DFT results

According to DFT-PBEsol, InLiTe2 (R-3m) has a mean Fermi velocity of 3.789 10⁵ m/s, a shear modulus (Hill average) of 20.52 GPa, a Young's modulus (Hill average) of 51.41 GPa, an elastic constant C11 of 71.00 GPa, an elastic constant C12 of 24.82 GPa and an elastic constant C13 of 20.67 GPa.

According to DFT-PBE, Zr2Hf3N5 (C2/m) (+3% biaxial strain in the (001) plane) has a longest distance from Hf to its first shell of neighbours of 2.338 Å and a strain normal to the (001) plane of -1.827 %.

According to DFT-PBEsol, InAgRbCsCl6 (F-43m) has a volume of 27.7 Å³/atom.

At the DFT (LDA) level, TaTiSi2 (P-6m2) (-3.6% biaxial strain in the (010) plane) shows a density of states within about 0.2 eV of the Fermi level of 0.582 states/eV per atom and a mean Fermi velocity of 5.001 10⁵ m/s.

At the B3LYP level, In3PAsSb (Imm2) (remark: doubtful: the run may have ended in a false, metastable or unconverged electronic or spin state) shows a calculated smallest direct gap of 0.300 eV.

At the DFT-PBEsol level, OsNi2Si (Fm-3m) shows a density of 11.92 g/cm³, a mean distance to the nearest neighbour of 2.477 Å, a lattice constant a of 5.719 Å and a mean distance from the Os site to its 8 nearest neighbours of 2.477 Å.

At the PET-OMAD-S (machine-learned potential) level, AlAuCs2I6 (P4/mmm) shows a lowest optical phonon at the zone centre (negative if imaginary) of -113.2 cm⁻¹.

According to DFT-PBEsol, PtNiSi2 (P4mm) has a lattice constant a of 3.266 Å, a lattice constant c of 4.848 Å, a density of 9.953 g/cm³ and a mean distance to the nearest neighbour of 2.351 Å.

At the DFT-PBEsol level, CdZrO3 (R3c) (-0.5% biaxial strain in the (10-10) plane) shows a mean electron effective mass of 0.41 m_e.

At the DFT (LDA) level, a nanosheet of FeMnSSe (-1.2% uniaxial strain in its plane, at right angles to a shortest lattice vector) (remark: doubtful) shows a net magnetic moment of 0.31 μB/atom.

According to DFT (LDA), MgGeV2O8 (Amm2) has a calculated smallest direct gap of 0.678 eV.

According to DFT-PBEsol, Mg6ZnS7 (R-3m) (+1% uniaxial strain along [0001]) has a hole mass (harmonic mean over directions) of 0.972 m_e, an energy relative to the unstrained cell of 0.683 meV/atom and a uniaxial stress, positive in tension of 1.343 GPa.